We ran MACE-MPA-0+D3(BJ) (machine-learned potential) on a (010)-oriented surface of bismuth antimonate (BiSbO4) (Cmmm) (14.9 Å thick layer) and found that its surface energy is 0.56 J/m2.

We ran HSE06@PBE on a (10-11)-oriented surface of corundum-type indium sulphide (8.2 Å thick layer) and found that its calculated band gap is 2.21 eV. As measured, bulk In2S3 (β, I41/amd) has a band gap of 2.0 eV (direct).

We ran DFT-PBEsol on BaPbSn2S4 (C2/m) and found that its bulk modulus is 50 GPa.

We ran WC on a (10-10)-oriented surface of sodium indate (NaInO2) (R-3m) (5.7 Å thick layer) (remark: doubtful: it includes the strain energy of another functional's geometry) and found that its surface energy is 1.54 J/m2.

When the (11-20) surface of PbSnSSe (R3m) (6.3 Å film) is calculated with vdW-DF-cx (remark: doubtful: it includes the strain energy of another functional's geometry), the surface energy is 0.61 J/m2.

We ran LAK on Th2S3-type titanium sesquioxide and found that its calculated band gap is 0.34 eV. In the lab, Ti2O3 (corundum, R-3c) shows a band gap of 0.2 eV (298 K).

We ran PBE0@PBE on a (100)-oriented surface of SnGeO4 (P-42_1m) (4.6 Å thick layer) and found that its calculated band gap is 5.00 eV.

We ran DFT-PBEsol on a (100)-oriented surface of epsilon-Cu3Sn (Pmmn) (8.5 Å thick layer) and found that its work function is 4.65 eV.

When a Mg-on-Ti substitution (MgTi) (15-fold site) in Ti3Co2NiSi3 (Amm2) (1 in every 12 substituted) is calculated with PET-OMAD-S (machine-learned potential), the substitution energy is 1.61 eV.

We ran DFT-PBEsol on SrTiNi2Sb2 (R3m) and found that its density of states within about 0.4 eV of the Fermi level is 0.317 states/eV per atom.

When the (100) surface of CoFe (Cmmm) (4.2 Å film) is calculated with DFT-PBEsol, the surface energy is 2.95 J/m2.

We ran DFT-r2SCAN on a (100)-oriented surface of polar orthorhombic hafnium dioxide (Pca2_1) (5.2 Å thick layer) (remark: doubtful: it includes the strain energy of another functional's geometry) and found that its surface energy is 1.47 J/m2.

When a Pb-on-Al substitution (PbAl) in ScAlSe3 (P3m1) (1 in every 7 substituted) is calculated with r²SCAN+D3(BJ), the calculated widest gap near the Fermi level is 1.958 eV and the calculated gap between filled and empty levels is 0.000 eV.

When a neutral missing O atom (VO) in α-lithia (periodic cell with 24 atoms) is calculated with HSE06@PBE, the calculated widest gap near the Fermi level is 3.046 eV and the calculated gap between filled and empty levels is 2.818 eV. When undoped Li2O (Fm-3m) is measured, the band gap is 8.0 eV (single crystal).

When Ag8SO3 (F-43m) is calculated with DFT-PBE, the volume is 20.5 Å³/atom.

We ran GLLB-SC on a nanosheet of Ga2SeS (P-3m1) (1L) and found that its calculated smallest direct gap is 3.729 eV.